r2SCAN meta-GGA run on CuBe₂GaS₄(110) (I4̄2m), top layer CuGaS₂, then Be₂S₂, from the bulk band edges finished: ionization energy = 5.54 eV